Simulation summary

formula	space group	system	method	net unpaired spin on all silver atoms combined [electrons]	net unpaired spin on all aluminum atoms combined [electrons]	net unpaired spin on all nitrogen atoms combined [electrons]
wurtzite AlN	P63mc	Ag on Al's site, charge 0, spin 1, about C1 symmetry	HSE06	0.46	0.03	1.51